Computed values

Compound & Symmetry & System & Method & Remark & Result \\
\hline
Ba2ZrTiO6 & P4/mmm & -1.5% uniaxial strain along [001] & PET-OMat-S+D3(BJ) (machine-learned potential) & - & ΔE vs. the undeformed cell 2.661 meV atom⁻¹; uniaxial normal stress (compression negative) -4.169 GPa \\
YTe & P-6m2 & (0001) biaxial strain, ε = +0.75% & MACE-MPA-0 (machine-learned potential) & - & ΔE vs. the undeformed cell 1.165 meV atom⁻¹; mean biaxial stress (tension positive) 0.840 GPa \\
GeSi3C3Sn & Cm & +3% uniaxial deformation along [100], cell otherwise fixed & PET-MAD-S 1.6+D3(BJ) (machine-learned potential) & - & ΔE vs. the undeformed cell 11.00 meV atom⁻¹; uniaxial normal stress (compression negative) 8.335 GPa \\
SrTl & Pm-3m & under biaxial strain of +2.4% in the (001) plane, other dimensions fixed & MACE-MPA-0 (machine-learned potential) & - & ΔE vs. the undeformed cell 7.458 meV atom⁻¹; mean biaxial stress (tension positive) 1.361 GPa \\
TiSe2O6 & P2_1/c & (100) biaxial strain, ε = -3% & DFT-PBE & - & ΔE vs. the undeformed cell 4.150 meV atom⁻¹; mean biaxial stress (tension positive) -1.644 GPa \\
In2AsN & P-4m2 & -2% biaxial strain in the (001) plane & r2SCAN+rVV10 & - & ΔE vs. the undeformed cell 5.448 meV atom⁻¹; mean biaxial stress (tension positive) -1.907 GPa \\
tetragonal SrTiO3 & - & (001) biaxial strain, ε = -2.4% & PET-OMat-S (machine-learned potential) & - & ΔE vs. the undeformed cell 13.78 meV atom⁻¹; mean biaxial stress (tension positive) -7.684 GPa \\
Hf5ZrN6 & P-6m2 & (11-20) biaxial strain, ε = -1.2% & MACE-MPA-0 (machine-learned potential) & - & ΔE vs. the undeformed cell 6.001 meV atom⁻¹; mean biaxial stress (tension positive) -6.962 GPa \\
zincblende InSb & - & uniaxial [111] strain of +1.2% & DFT (r2SCAN) & - & ΔE vs. the undeformed cell 1.046 meV atom⁻¹; uniaxial normal stress (compression negative) 0.813 GPa \\
TiGeSi & Fdd2 & +2.4% shear strain between [100] and [001] & PET-OMAD-S (machine-learned potential) & - & ΔE vs. the undeformed cell 2.366 meV atom⁻¹; shearing stress (τ) 2.186 GPa \\
CdHg2Te3 & Imm2 & (010) biaxial strain, ε = -2% & DFT-PBEsol & - & ΔE vs. the undeformed cell 5.894 meV atom⁻¹; mean biaxial stress (tension positive) -1.342 GPa \\
HfSeS & P-3m1 & -4.5% biaxial strain in the (0001) plane & PBE+D3(BJ) & doubtful & ΔE vs. the undeformed cell 44.86 meV atom⁻¹ \\
FePtNi6 & P4/mmm & +2% uniaxial strain along [110] & EAM (force field) & - & ΔE vs. the undeformed cell 2.220 meV atom⁻¹; uniaxial normal stress (compression negative) 2.998 GPa \\
SnSi5Ge6 & P3m1 & (0001) biaxial strain, ε = -1.5% & DFT (r2SCAN) & - & ΔE vs. the undeformed cell 5.640 meV atom⁻¹; mean biaxial stress (tension positive) -2.876 GPa \\
Ir7Ni & C2/m & (100) biaxial strain, ε = -1.2% & GFN1-xTB (tight binding) & - & ΔE vs. the undeformed cell 4.026 meV atom⁻¹; mean biaxial stress (tension positive) -4.392 GPa \\
Ba2TiSnO6 & P4/mmm & (001) biaxial strain, ε = +1% & MACE-MPA-0 (machine-learned potential) & - & ΔE vs. the undeformed cell 2.333 meV atom⁻¹; mean biaxial stress (tension positive) 2.639 GPa \\
Hf4C3N & Cmmm & +3% uniaxial deformation along [100], cell otherwise fixed & PET-OMAD-S (machine-learned potential) & - & ΔE vs. the undeformed cell 14.27 meV atom⁻¹; uniaxial normal stress (compression negative) 12.45 GPa \\
NiPt & P2 & +0.8% uniaxial strain along [001] & MEAM (force field) & - & ΔE vs. the undeformed cell 0.559 meV atom⁻¹; uniaxial normal stress (compression negative) 1.704 GPa \\
YSc4N5 & R-3m & +1% uniaxial strain along [0001] & MACE-MPA-0+D3(BJ) (machine-learned potential) & - & ΔE vs. the undeformed cell 1.461 meV atom⁻¹; uniaxial normal stress (compression negative) 3.950 GPa \\
GeSi2N4 & Pm & +0.8% biaxial strain in the (001) plane & PET-MAD-S 1.6 (machine-learned potential) & - & ΔE vs. the undeformed cell 1.907 meV atom⁻¹; mean biaxial stress (tension positive) 3.368 GPa \\
Sc2InGaO6 & P-3m1 & uniaxial [0001] strain of -0.75% & DFT-PBE & - & ΔE vs. the undeformed cell 0.569 meV atom⁻¹; uniaxial normal stress (compression negative) -1.648 GPa \\
Hg4Se3S & P-43m & (001) biaxial strain, ε = +1.2% & PET-MAD-S 1.6+D3(BJ) (machine-learned potential) & - & ΔE vs. the undeformed cell 0.710 meV atom⁻¹; mean biaxial stress (tension positive) 0.342 GPa \\
MnSbO3 & R3m & -3% biaxial strain in the (0001) plane, other dimensions held & MACE-MPA-0 (machine-learned potential) & - & ΔE vs. the undeformed cell 18.34 meV atom⁻¹; mean biaxial stress (tension positive) -8.165 GPa \\
Ta2NbCrN4 & P3m1 & under biaxial strain of -2.25% in the (11-20) plane, other dimensions fixed & SevenNet-0 (machine-learned potential) & - & ΔE vs. the undeformed cell 19.87 meV atom⁻¹; mean biaxial stress (tension positive) -12.63 GPa \\
TiSi & Cmmm & (100) biaxial strain, ε = +3% & DFT-PBE & doubtful & ΔE vs. the undeformed cell 13.59 meV atom⁻¹ \\
La2Ag3Pd3Al4 & Amm2 & -2.4% biaxial strain in the (100) plane & PET-MAD-S 1.6 (machine-learned potential) & - & ΔE vs. the undeformed cell 11.43 meV atom⁻¹; mean biaxial stress (tension positive) -4.105 GPa \\
MgZnO2 & Cmmm & (001) biaxial strain, ε = +1.6% & PBE+D3 & - & ΔE vs. the undeformed cell 2.311 meV atom⁻¹; mean biaxial stress (tension positive) 1.802 GPa \\
Pb4SnSe5 & I4/mmm & applied [100]–[001] shear of +2.25% & PET-OMAD-S (machine-learned potential) & - & ΔE vs. the undeformed cell 0.453 meV atom⁻¹; shearing stress (τ) 0.227 GPa \\
GaAl & R-3m & (0001) biaxial strain, ε = -2% & PBE+D4 & doubtful: the k-mesh, or the interpolation on it, may be too coarse & ΔE vs. the undeformed cell 2.277 meV atom⁻¹; mean biaxial stress (tension positive) 0.604 GPa \\
MnNi3Al2 & P4/mmm & uniaxial [100] strain of -2.25% & PET-OMat-S (machine-learned potential) & - & ΔE vs. the undeformed cell 0.740 meV atom⁻¹; uniaxial normal stress (compression negative) -0.980 GPa \\
ScAlN2 & P3m1 & +3% biaxial strain in the (0001) plane, other dimensions held & DFT-PBE & - & ΔE vs. the undeformed cell 24.26 meV atom⁻¹; mean biaxial stress (tension positive) 9.899 GPa \\
InGa3Al2P6 & P-4m2 & under biaxial strain of -3% in the (110) plane, other dimensions fixed & GFN1-xTB (tight binding) & - & ΔE vs. the undeformed cell 21.96 meV atom⁻¹; mean biaxial stress (tension positive) -5.586 GPa \\